1. initially clean Rh(111) after adsorption of 12.1 S atoms per nm², 0.75 nm² cell: r²SCAN+rVV10 (remark: a rebuilt layer, which a real surface needn't reach; r2SCAN+rVV10's magnetism here may be an artefact) mean Bader charge before modification of surface Rh bonded to 1 S of the added atoms 0.00 e, ⟨q_Bader⟩ after modification, surface Rh coordinated by 1 added S 0.06 e, mean interatomic distance, prior to modification, along the Rh–Rh back bonds that stay intact, for surface Rh binding 1 added S 2.670 angstrom, mean d(Rh–Rh) of intact back bonds, post-modification, surface Rh with 1 added S 2.724 angstrom
2. the reaction H2O* → OH* + H* on Ir(111) precovered with 2.9 PF3 per nm², 1.03 nm² cell: harmonic transition-state theory on rev-vdW-DF2 (remark: this method missed its lab check on clean surfaces' barriers; any barrier to entering the layer is left out) log10(reaction probability per collision from the gas) at 300 °C, site blocking by the layer ignored -4.7
3. bare Si(001) slab with the (2×1) reconstruction, band of the rock of CH3 bonded to Ge (mixed with the scissor of GeH2 bonded to C and Si; the higher in wavenumber of 2 such; one mode per cell) at the reacting site after the step GeH3CH3(g) → GeH2CH3* + H* (at the two atoms of one dimer (bare Si and bare Si)), 2.4 nm² cell: rev-vdW-DF2 (remark: the product may have lower forms) harmonic frequency 845 cm-1
4. SiC (F-43m), W_Si at the Si core of the Lomer edge dislocation, Burgers vector 1/2⟨110⟩, line along ⟨110⟩, glide plane (001), core structure: 5/7 ring, one defect per 12.3 Å of line: HSE06 on r²SCAN geometries (remark: not checked against measurements; the crystal between the cell's cores is strongly sheared) most stable charge state at the dislocation core with the Fermi level at mid-gap 2 e, thermodynamically stable defect charge state in bulk, midgap Fermi level 1 e, (+2/+1) transition level above the bulk valence band maximum for the defect at the dislocation core 1.13 eV, (+1/0) transition level above the bulk valence band maximum for the defect at the dislocation core 1.59 eV, (+2/+1) transition level above the bulk valence band maximum for the defect in bulk material 1.10 eV, (+1/0) transition level above the bulk valence band maximum for the defect in bulk material 1.76 eV
5. capacitor at V = 0 (film: wurtzite Al0.67Sc0.33N (0001), both electrodes: TiN (111) with Ti termination), 8 cation planes thick, ordered alloy with zigzag chains of the rarer cation, rock-salt TiN strained to fit the film, abrupt single-domain model, with Mo in place of the metal of the electrode's first plane at its top interface, polarized toward the top interface: spin-polarized r²SCAN+rVV10 on geometries relaxed without spin (remark: the same calculation in HSE06 missed its lab check; the electrode is strained by up to 5.6%) conduction-band offset from the electrode Fermi level (P away from the interface) 0.68 eV, n-type Schottky barrier with polarisation pointing towards the interface 1.71 eV, p-type SBH (polarization away from the interface) 2.69 eV, hole barrier height for polarization directed toward the interface 1.66 eV
6. amorphous oxide with a metal composition of In:Ga:Zn = 1:1:2, In atom (bonded to 4 O; 3.74 Å from the defect) at an O vacancy holding one H (charge +1; as H on metal; the missing O was bonded to 2 Ga and 1 Zn; nearest metals Ga at 1.8 Å, Zn at 2.2 Å, Ga at 2.9 Å, Zn at 3.1 Å and Zn at 3.2 Å): r²SCAN (remark: not checked against measurements; a learned potential made the glass; includes a lasting rearrangement of the glass; without the cell's charged background, about 0.2 eV higher per unit of positive charge; with the core hole its sign may differ) initial-state In 1s core-level binding energy shift relative to the In average in the defect-free film 0.58 eV, initial-state chemical shift of the In 1s XPS binding energy from the same atom's defect-free value 0.14 eV
7. ZnO, Ag–N complex (Ag(Zn)–N(O)), charge 0, spin 1, about C1 symmetry, nucleus: O with 3 Zn at 1.95 to 1.96 Å and 1 Ag at 2.15 Å, 3.57 Å from the atom with the most spin: HSE (remark: the ground state is unsure) PAW-sphere p spin population of the atom 0.100 electrons
8. zircon-type HfSiO4, B–P complex (B(Si)–P(Si)), charge 0, atom: B with 4 O at 1.50 to 1.51 Å, part of the defect: PBEsol ΔSCF on r²SCAN geometries (remark: such values missed their lab check, which had only other elements) B 1s core-level binding energy shift relative to substitutional B on the Si site in charge state -1 0.28 eV
9. Ga2O3 in the amorphous state, O atom (bonded to 3 Ga at 1.85 to 1.92 Å) (the higher in coupling of 2 such), defect-free, quenched sample 6: r²SCAN with semicore states (remark: such values missed their lab check; a learned potential made the glass) ¹⁷O QCC (C_Q) 6.40 MHz
10. amorphous oxide with a metal composition of In:Ga:Zn = 2:3:1, In atom (neighbours O at 2.01, 2.15, 2.16, 2.19, 2.35 and 2.37 Å; nearest metal In at 3.01 Å), defect-free, quenched sample 6: r²SCAN ΔSCF (remark: not checked against measurements; a learned potential made the glass) In 3d core-level shift (CLS) from the mean In binding energy in the pristine film 0.04 eV
11. TiN(100) (clean surface), surface N atom (bonded to 5 Ti, and to Ti of the adsorbate; level with the adsorbate-free surface's top heavy atom) beside intact adsorbed TiF4, coverage 0.86 per nm²: r²SCAN on r²SCAN+rVV10 geometries ground-state q_Bader(N) -1.76 e, N Bader charge (core-hole state, incl. hole charge) -1.49 e
12. Mo(110) with no preadsorbed species, band of the symmetric Mo-F stretch of F bonded to three Mo (one mode per cell) at the reacting site before the step WF5* → WF4* + F* (earlier: WF6 dissociates at its bond to F), 1.1 nm² cell: GGA-PBEsol mean bond length ⟨r⟩ of the stretching bonds 2.173 angstrom